Simulation summary

[r2SCAN+rVV10//rev-vdW-DF2] decomposition of AlH(CH3)* to AlH* + CH3* on D0₂₃-structured (I4/mmm) ZrAl3(110) with Al termination (remark: the same calculation in rev-vdW-DF2 missed its lab check): Ea from the adsorbed reactant = 0.62 eV
[r2SCAN+rVV10//rev-vdW-DF2] CH3OH(ads) → CH2OH(ads) + H(ads) on Mo(321) at a Br precoverage of 6.3 nm⁻², slab cell with a surface area of 1.11 nm² (remark: the same calculation in rev-vdW-DF2 missed its lab check on clean surfaces' barriers; the layer rearranges into a higher form than its reference, and a lower one may exist): Ea from the adsorbed reactant = 1.15 eV, activation barrier for the back reaction starting from separately adsorbed products = 1.13 eV, difference in gas-referenced transition-state energy between the covered and clean surfaces (covered − clean) = 0.70 eV
[rev-vdW-DF2] reaction SiH3N(CH3)2* → SiH2N(CH3)2* + H* on Ni/Si-terminated NiSi(111) precovered with 1.9 (EtCp) per nm², slab cell with a surface area of 1.54 nm² (remark: this method missed its lab check on clean surfaces' barriers; the saddle has no imaginary mode on a rigid slab; the saddle is mainly another motion than the bond's breaking): Ea from the adsorbed reactant = 0.11 eV
[r2SCAN+rVV10//rev-vdW-DF2] Ir(cyclo[CH2CHCHCHCHCH])(MeCp)* → Ir(MeCp)* + cyclo[CH2CHCHCHCHCH]* on Ir(100) (remark: the same calculation in rev-vdW-DF2 missed its lab check; a bond is so stretched that an adsorbate may be little more than its pieces; an adsorbate's ring lies on the surface, and has nearly left its metal; the barrier may be too low, as DFT didn't follow the whole path): Ea from the adsorbed reactant = 0.44 eV